BiVC2 [R3m, #160] by PET-OMat-S+D3(BJ) (machine-learned potential) (remark: doubtful: the cell is unstable against strain in DFT) → modulus of rigidity (Hill average) 49.80 GPa, polycrystalline Young's modulus (Hill) 129.3 GPa, C11 215.3 GPa, C12 104.0 GPa, C13 47.51 GPa, C33 159.7 GPa